Calculated properties

formula & case & method & remark & result \\
\hline
AlN (wurtzite), Mg content 4.17% and Hf content 4.17% of cation sites & fully relaxed, single Al$_{44}$Mg$_{2}$Hf$_{2}$N$_{48}$ SQS & DFT-r2SCAN & - & longitudinal acoustic velocity along c (open circuit) 10.08 km s⁻¹ \\
one added water molecule (whole or as two hydroxyls) in amorphous In-Ga oxide (In:Ga = 1:2) & Fermi level at the conduction band minimum, against water vapour & DFT-r2SCAN & a learned potential made the glass; not checked against measurements, and a related check on crystals missed; without dispersion & standard deviation over sites beside voids of the formation energy (charge 0, as two hydroxyls) 0.47 eV; standard deviation over sites beside voids of the formation energy (charge 0, as a whole molecule) 0.33 eV \\
Mo(CO)6 adsorbate on the clean (111) surface of iridium & coverage 0.98 × 10¹⁴ cm⁻², molecular state & r2SCAN+rVV10 & at best metastable, as a reacted form is lower in r2SCAN+rVV10 & Bader charge on the adsorbate (net, positive for electron loss) -0.21 e; Δφ upon adsorption 0.20 eV \\
low-density amorphous InGaZnO$_{4}$ (5.24 g/cm³) & Zn atom (bonded to 4 O; 3.61 Å from the defect) at an O vacancy holding two H (charge +2; as one H on metal and a hydroxyl; the missing O was bonded to 2 Ga and 1 Zn; nearest metals Ga at 1.8 Å, Zn at 2.0 Å, Ga at 2.7 Å, Zn at 3.1 Å and Zn at 3.6 Å) & HSE06 on r2SCAN geometries & such values missed their lab check; a learned potential made the glass & ⁶⁷Zn quadrupole coupling C_Q (eQV_zz/h) 16.8 MHz \\